Computed values

When MnRh5In4 (space group P4/mmm, #123) is calculated with DFT (r2SCAN), the d(log moment)/d(log volume) is 0.27 and the hydrostatic bulk modulus is 171 GPa. When Zr2Ti2Co2In5 (space group P2/m) is calculated with DFT (r2SCAN), the net magnetic moment μ is 0.00 μ_B/atom. We ran DFT (r2SCAN) on Ba2Ag7Zn (space group P-4m2, #115) and found that its intraband plasma frequency is 3.95 eV, its Fermi-surface rms average of vF is 6.58 ×10⁵ m/s, its figure of merit ρ0λ is 22.0 ×10⁻¹⁶ Ω m², its minimum plasma energy ħω_p is 2.97 eV, its highest plasma frequency ωp in any direction is 4.36 eV and its ρλ product along the best axis is 18.3 ×10⁻¹⁶ Ω m². We ran DFT (r2SCAN) on UFe2B6 (space group Immm) and found that its magnitude of ms(U) with SOC is 1.59 μB and its magnitude of ms(Fe) with SOC is 1.48 μB. We ran r2SCAN+U on Ag4CoF7 (space group P-1) and found that its calculated minimum vertical gap between the valence and conduction bands is 0.41 eV. We ran DFT (r2SCAN) on Sr8GaSn2 (space group C2/m, #12) and found that its gallium electric field gradient (Vzz) is 4.07 ×10²¹ V/m², its asymmetry parameter of the electric field gradient at Ga is 0.63, its modulus of the gallium nuclear quadrupole coupling e²Qq/h is 16.8 MHz, its highest Ga NQR frequency is 8.94 MHz, its tin electric field gradient (Vzz) is 3.99 ×10²¹ V/m² and its asymmetry parameter of the electric field gradient at Sn is 0.90. When BiSiSe3 (space group R-3, #148) is calculated with r2SCAN shifted to the HSE06 gap with spin–orbit coupling, the calculated absorption onset relative to the band gap is 0.25 eV, the direct-transition absorption onset at α = 10 × 10⁴ cm⁻¹ is 1.84 eV, the direct optical absorption coefficient α at λ = 589 nm is 19 per μm and the theoretical maximum power conversion efficiency of a 0.5 μm thick solar cell from direct absorption is 21.1 %. We ran DFT (r2SCAN) on SrPd2As2 (space group P4/nmm, #129) and found that its ε2^inter(3 eV) is 4.0 and its ε2^inter(5 eV) is 6.5.